First-principles data

Task: estimate the HSE06 (partly with r2SCAN force constants) + T-matrix and Boltzmann transport result for a substitutional N impurity at the O site (NO) in monoclinic zirconia (space group P2₁/c) (three-coordinate oxygen site, charge state -1, defect density 1 × 10^20 cm^-3, without electron-phonon scattering) (remark: the same calculation in r2SCAN missed its lab check on dopants that give free carriers; the defect's scattering is probably a little low; the host's anharmonic force constants fit less well than usual).
Answer: average rate of phonon scattering by defects at 1.5 THz 0.13 ns⁻¹, average rate of phonon scattering by defects at 2 THz 0.40 ns⁻¹ and average rate of phonon scattering by defects at 8 THz 22 ns⁻¹

Q: What does r2SCAN on HSE06 geometries give for a Zn–Zr defect pair (ZnAl–ZrAl) in α-alumina (space group R3̄c) (charge -1, spin 1/2, about C1 symmetry, nucleus: Zn with 6 O at 1.91 to 2.24 Å, part of the defect, 2.82 Å from the atom with the most spin)?
A: The eQV_zz/h (⁶⁷Zn) is 17.8 MHz and the Voronoi spin population of the atom is 0.006 electrons.

Q: What does DFT-r2SCAN give for NaCl-type Al₀.₆₇Sc₀.₃₃N with hafnium substituting for 4.17% of the cations and carbon for 4.17% of the anions (σ = 0, single SQS configuration, Al₃₀Sc₁₆Hf₂C₂N₄₆) (remark: not checked against measurements)?
A: The lattice parameter a is 4.254 Å.

Q: What does HISS give for an O vacancy in amorphous In-Si oxide (In:Si = 5:1) (mean over sites, Fermi level at the conduction band minimum, against ½O2) (remark: a learned potential made the glass; not checked against measurements; some of its traps are shallow in r2SCAN, and may ionise in a larger cell)?
A: The ΔE_f (charge 0) is 4.25 eV.

Q: What does LAK on r2SCAN geometries give for wurtzite-phase CdS (P6_3mc) with an Br concentration of 2.8×10²⁰ cm⁻³ (1.39% of the S sites) (regular array of uncharged dopant atoms, r2SCAN+rVV10-optimized cell of the undoped host, spin-orbit effects omitted) (remark: the same calculation in HSE06 missed its lab check)?
A: The theoretical doping-induced band gap change between the host-like band edges is -0.007 eV.

Q: What does r2SCAN on r2SCAN+rVV10 geometries give for a C atom (in C6H10; bonded to 2 C, and to C of the surface) of reacted 3-hexyne (turned into C7H13 (with CH3 from the slab, on Si)) on amorphous SiO₂ terminated with 2.1 OSiMe3 and 2.1 OH per nm² (coverage 0.69 × 10¹⁴ cm⁻²) (remark: one small patch, and a learned potential made the glass; the surface is metastable, as it has a lower form; other products may be lower)?
A: The Bader charge on C in the ground state is -0.10 e, the Q_Bader of C (final state, incl. core-hole charge) is -1.16 e and the Bader electrons gained by the adsorbate upon core-hole creation (overestimates the charge transfer) is 0.66.

Q: What does DD-PBE0 on HSE06 geometries give for a Zn–F defect pair (Zn_In–Fᵢ) in bixbyite indium oxide (charge -1, spin 1/2, on the In site with 6 O at a mean 2.18 Å, about C1 symmetry, nucleus: O with 1 Zn at 2.01 Å and 2 In at 2.20 to 2.27 Å, with the most spin)?
A: The a_iso(¹⁷O) is -51.0 MHz, the ¹⁷O dipolar hyperfine coupling T (A∥ = a_iso + 2T) is -130 MHz, the ¹⁷O quadrupolar coupling constant C_Q is -13.5 MHz and the Voronoi spin population of the atom is 0.867 electrons.

Task: estimate the r2SCAN+rVV10//rev-vdW-DF2 result for CH3NCH2 adsorbed on Co/Si-terminated CoSi(100) precovered with 12.8 Si per nm² (1.17 nm² cell) (remark: the same calculation in rev-vdW-DF2 missed its lab check on clean surfaces; the slab's lower magnetic state isn't used).
Answer: adsorbate binding energy (negative = attractive) -2.01 eV and change in adsorption energy relative to the clean surface (positive = weaker binding) 0.11 eV

Task: estimate the r2SCAN with half a core hole result for an O atom (neighbours Ga at 1.85 Å (which has 4 O), Ga at 1.87 Å (4 O), In at 2.19 Å (6 O)) in amorphous In-Ga oxide (In:Ga = 1:5) (defect-free, quenched sample 5, 1 eV broadening, energy scale calibrated to ZnO's measured peak) (remark: not checked against measurements; a learned potential made the glass).
Answer: O K-edge XAS peak cross-section (1st of 4 peaks) 1.01 Mb, O K-edge XAS intensity at the top of peak 2 of 4 (as a cross section) 1.19 Mb, O K-edge NEXAFS cross section at the 3rd of 4 maxima 1.16 Mb and O K-edge absorption cross section at the 4th of 4 peaks 0.37 Mb

Task: estimate the DD-PBE0 result for one H sitting in an O vacancy of amorphous In-W oxide having In:W = 5:1 (n-type limit (E_F at the CBM), references ½O₂ and ½H₂) (remark: a learned potential made the glass; not checked against measurements; single trapped electrons weren't searched, and may be lower in hybrids).
Answer: σ of the defect formation energy E^f over all sampled sites for q = +1 0.40 eV

Q: What does B3LYP-D4/C-PCM give for the first transition state in the aqueous cleavage of the W-O bond of WO2(OH)-OWO2OH (a cluster model of WO3) by NH2OH (by its O) (3 further explicit waters, etchant at 1 mol/L, a path on which the metal first binds the new group; at this point: W-O forms and H transfer)?
A: The magnitude of the imaginary wavenumber is 302 cm⁻¹, the W···O distance for the bond being formed is 2.525 Å and the attack angle relative to the bond to the leaving group is 76 °.

Task: estimate the DFT-r2SCAN result for a vacancy–H defect pair (V_As–Hᵢ) in zinc-blende aluminum arsenide (charge 0, C2v symmetry, local vibrational mode: the 6th highest of 7, mostly of atoms other than the defect's H, in a phonon gap) (remark: the cell may be too small; may depend on the cell's size and k-points).
Answer: squared amplitude of the normalised mass-weighted eigenvector on one Al atom at a distance of 1.84 Å from the defect H 0.20, squared amplitude of the normalised mass-weighted eigenvector on one Al atom at a distance of 1.83 Å from the defect H 0.19, modal KE fraction (nearby Al, higher value of 2) 0.14 and modal KE fraction (nearby Al, lower value of 2) 0.13

Task: estimate the r2SCAN ΔSCF on HSE06 geometries result for an In atom (bonded to 4 O at 1.98 to 2.20 Å; 3.3 Å from the defect's centre; 6.7 Å into the amorphous In3GaZn2O8 from the other interface) at an O vacancy (charge 0; 6.8 Å into the amorphous In3GaZn2O8 from the interface) in a stack of amorphous Al2O3 on amorphous In3GaZn2O8 (remark: atoms' shifts narrowly missed their lab check; one small model of the interface; includes a wider rearrangement of the stack; atoms move off their sites).
Answer: In 3d core-level shift (CLS) referenced to the same atom in the defect-free cell 0.00 eV

Q: What does DFT-HSE06 give for an Al–F defect pair (AlTi–FO) in anatase titanium dioxide (charge +1, spin 1/2, about C1 symmetry, nucleus: Ti with 6 O at 1.88 to 2.28 Å, 2.28 Å from the atom with the most spin) (remark: a lower, rearranged state exists)?
A: The A_iso(⁴⁷Ti) is 1.78 MHz, the axial component of the ⁴⁷Ti hyperfine tensor, (A∥ − a_iso)/2 is -0.04 MHz, the e²qQ/h of ⁴⁷Ti is 28.8 MHz, the asymmetry of the EFG tensor is 0.04, the Voronoi spin population of the atom is -0.010 electrons and the s-orbital spin population in the atom's PAW sphere is -0.001 electrons.

Q: What does DFT-HSE06 give for a substitutional Co impurity at the Zn site (CoZn) in tetragonal ordered Mg₀.₅Zn₀.₅Se (space group P4̄m2) (chemically ordered alloy)?
A: The nearest-neighbour Co–Se distance, charge state 0 is 2.45 Å, the Δr(Co) from the lattice site, q = 0 is 0.00 Å, the nearest-neighbour Co–Se distance, charge state -1 is 2.43 Å and the Δr(Co) from the lattice site, q = -1 is 0.13 Å.

Task: estimate the DFT-r2SCAN result for an In atom (bonded to 6 O; to 5 O without the defect; 3.09 Å from the defect) at interstitial H (charge -1; as H on metal; nearest metals Ga at 1.7 Å, In at 1.8 Å, Ga at 2.7 Å, In at 3.1 Å and Ga at 3.3 Å) in amorphous In-Ga-O with In:Ga = 1:1 (remark: such values missed their lab check, which had only other elements; a learned potential made the glass; usually not the lowest form at this charge; includes a lasting rearrangement of the glass).
Answer: C_Q(¹¹⁵In) -138 MHz and asymmetry η_Q of the quadrupole coupling tensor 0.89